Calculated properties

formula & symmetry & system & method & nuclear quadrupole coupling constant of ¹¹B [MHz] & Voronoi spin population of the atom [electrons] \\
\hline
cubic boron nitride (BN) & F-43m & vanadium on the B site, charge +1, spin 1/2, about D2d symmetry, nucleus: B with 4 N at 1.55 to 1.57 Å, 4.44 Å from the atom with the most spin, mean of 8 alike & r2SCAN on HSE06 geometries & -0.18 & 0.000 \\